| formula | symmetry | system | method | remark | result |
|---|---|---|---|---|---|
| diamond cubic Si | Fd-3m, #227 | In–F complex (In_Si–F_i), minimum-energy configuration at every charge state | DFT-HSE06 | - | ΔE_f (q = 0) at a hydrostatic volume change ΔV/V_0 = -1.5% 218 meV; ΔE_f (q = 0) at a hydrostatic volume change ΔV/V_0 = +1.5% -215 meV; ΔE_f at -2% biaxial strain in the (001) plane, lowest-energy defect orientation, q = 0 334 meV; formation energy at -1% strain under [110] uniaxial stress relative to the unstrained crystal, charge state 0, energetically most favourable orientation 51 meV |
| reduced-density amorphous InGaZnO4 (ρ = 5.53 g cm⁻³) | - | O atom (bonded to 3 Ga; 3.02 Å from the defect) at interstitial H (charge -1; as a hydroxyl; nearest metals In at 2.5 Å, In at 2.7 Å, Ga at 2.9 Å, In at 3.0 Å and Ga at 3.0 Å) | HSE06 on r2SCAN geometries | such values missed their lab check; a learned potential made the glass; it may ionize in a larger cell; metals trap two of the electrons, and in HSE06 such forms are almost never as stable as charge +1 | NQCC C_Q for ¹⁷O 5.27 MHz |
| SiBrI3 adsorbed on the Si-terminated C54 TiSi2(111) surface | - | - | detailed balance with unit sticking on r2SCAN+rVV10//rev-vdW-DF2 | the same calculation in rev-vdW-DF2 missed its lab check on binding energies | desorption rate constant at 200 °C, log10(k/s⁻¹) 10.6; desorption rate constant at 300 °C, log10(k/s⁻¹) 11.7; desorption rate constant at 400 °C, log10(k/s⁻¹) 12.5 |
| α-Al2O3 | R-3c, #167 | Ga–H complex (Ga_Al–H_i), charge -1, atom: Ga with 1 H at 1.58 Å and 6 O at 1.95 to 2.22 Å, part of the defect | HSE06 ΔSCF on r2SCAN geometries | such values missed their lab check, which had only other elements | Ga 2p core-level shift with respect to Ga_Al in the 0 charge state -0.85 eV |
| NEt3 adsorbed on bare Cu2O(111) | - | adsorbed without dissociation, 0.81/nm² | RPBE-D3//r2SCAN+rVV10 | - | adsorption energy E_ads (negative = exothermic) -1.97 eV |
| GaP | F-43m, #216 | slip by 1/2[1-10] on the (110) plane | HSE06 on r2SCAN geometries | not checked against measurements | unstable SFE with both in-plane and out-of-plane relaxation 1675 mJ/m² |
| the reaction CHCHCHCHCHCH* → CHCHCHCHCHC* + H* on Al-terminated γ-TiAl(110) | - | - | harmonic transition-state theory on rev-vdW-DF2 | this method missed its lab check on barriers | log10(k_1/s⁻¹), forward step, T = 200 °C 8.6; log10(k_1/s⁻¹), forward step, T = 300 °C 9.4; log10(k_1/s⁻¹), forward step, T = 400 °C 10.0; log10 k_b (s⁻¹ per site, unit coverages) at 300 °C 3.4 |
| the Si vacancy on Si-terminated fluorite NiSi2(111) | - | ideal cut, lowest-energy termination | DFT-PBEsol | the same calculation in r2SCAN missed its lab check on pure metals' adatoms; which defect holds an off-stoichiometry is unsure; this ideal face wouldn't be stable in equilibrium | diffusion activation energy including the defect formation energy, for the stoichiometric crystal at 300 °C 1.81 eV |
| Al_Ga defect in a free-standing GaTe monolayer | - | - | r2SCAN+rVV10 | a lower bound, as the guest's own compounds aren't counted; not checked against measurements | ΔE_f, neutral charge state, Ga-rich, Al supplied by fcc Al -0.11 eV; ΔE_f, neutral charge state, Te-rich, Al supplied by fcc Al -0.83 eV |
| gas-phase ion-pair formation e⁻ + Rh(EtCp)(cod) → Rh(cod)⁺ + EtCp⁻ + e⁻ | - | cod: 1,5-cyclooctadiene | PBE0-D3(BJ)//ωB97X-D3(BJ) | not checked against measurements | thermochemical threshold at 0 K 8.17 eV |
| gaseous Al(tBu)3 | - | name: tris(tert-butyl)aluminium | r2SCAN-D4//ωB97X-D3(BJ) | not checked against measurements | adiabatic electron affinity (AEA) 0.56 eV; negative-ion vertical detachment energy 1.16 eV |
| Pd(111) + 22.9 H/nm² (adsorbed on the bare surface) | - | 0.79 nm^2 surface supercell | RPBE//r2SCAN+rVV10 | its electronic state is in doubt; r2SCAN+rVV10 missed its lab check on level shifts; r2SCAN+rVV10's magnetism here may be an artefact | work function Φ 5.18 eV; shift in work function (ΔΦ) caused by the surface modification 0.15 eV |